First-principles data

- Sn$_3$Cu$_2$AuPd$_6$ in Pmmm, (010) plane strained biaxially by -2.25%: DFT (LDA) density of states within about 0.4 eV of the Fermi level 0.456 states/eV per atom
- Sn$_3$MoS$_4$Se$_4$ in P3m1: rev-vdW-DF2 density of states within about 0.4 eV of the Fermi level 0.378 states/eV per atom
- Bi$_2$Ba$_3$C$_7$ in I4/mmm: DFT-r2SCAN density of states within about 0.4 eV of the Fermi level 0.828 states/eV per atom
- Ti$_3$N$_2$O in C2/m: HSE12s density of states within about 0.4 eV of the Fermi level 0.335 states/eV per atom